Computed values

At the PBEsol level, InO3Sc (R32) ((0001)-plane biaxial strain: +3%) shows an electron effective mass m* of 0.33 m0.